Computed values

With r2SCAN, we obtain for an O atom (bonded to 2 In and 2 Zn; 3.28 Å from the defect) at interstitial H (charge +1; as a hydroxyl; nearest metals Ga at 2.4 Å, Zn at 2.5 Å, Zn at 2.6 Å, In at 2.9 Å and Zn at 2.9 Å) in amorphous InGaZnO₄ cooled from the melt at 270 K/ps (remark: not checked against measurements; a learned potential made the glass; includes a lasting rearrangement of the glass; without the cell's charged background, about 0.2 eV higher per unit of positive charge; with the core hole its sign may differ) a ΔE_B(O 1s, initial state) with respect to the pristine-film O average of 0.43 eV and an O 1s BE shift (initial state only, same atom, defective minus pristine) of 0.21 eV.